Computed values

* (As₀.₃₆₆₅Sb₀.₆₃₃₅)₂Te₃ (R-3m), random substitutional alloy: HSE06 hybrid DFT computed band gap bowing parameter 0.48 eV
* Cd0.5Mg0.5SiAs2 (I-42d), random alloy: HSE06 hybrid DFT computed band gap bowing parameter 0.10 eV
* CdGe₀.₁₂₅Si₀.₈₇₅P₂ (I-42d), random substitutional alloy: HSE06 hybrid DFT computed band gap bowing parameter 0.11 eV
* ZnSn₀.₃₇₅Si₀.₆₂₅As₂ (I-42d), random substitutional alloy: HSE06 hybrid DFT computed band gap bowing parameter 0.48 eV
* Cd₀.₂₅Mg₀.₇₅SiAs₂ (I-42d), random substitutional alloy: HSE06 hybrid DFT computed band gap bowing parameter 0.05 eV
* CuIn₀.₁₂₅B₀.₈₇₅S₂ (I-42d), random substitutional alloy: HSE06 hybrid DFT computed band gap bowing parameter 0.28 eV
* CuAl₀.₅B₀.₅Se₂ (I-42d), random substitutional alloy: HSE06 hybrid DFT computed band gap bowing parameter 0.95 eV
* CdSi(As₀.₁₀₇P₀.₈₉₃)₂ (I-42d), random substitutional alloy: HSE06 hybrid DFT computed band gap bowing parameter 0.37 eV
* (In₀.₇₅Sc₀.₂₅)₂O₃ (Ia-3), random substitutional alloy: HSE06 hybrid DFT computed band gap bowing parameter -0.26 eV